MgO(100) surface without adsorbates, recoil ejection of Mg from the surface, Mg held by 5 Mg-O bonds to the surface, 0.04 Å below the outermost atom, knocked at 50° to the outward normal with a random open azimuth, 18.21 eV recoil, single trajectory, 1.41 nm² slab cell, 0 K
functional: r²SCAN molecular dynamics
restoring force on the magnesium atom at t = 60.93 fs: 1.82 eV/Å
restoring force on the magnesium atom at t = 80.39 fs: 0.77 eV/Å
restoring force on the magnesium atom at t = 106.52 fs: 0.31 eV/Å